First-principles data

We ran dielectric-dependent hybrid r2SCAN on SnZnAs2 (space group No. 122) and found that its calculated band gap with spin-orbit coupling is 0.65 eV. Experimentally, it has a band gap of 0.7 eV.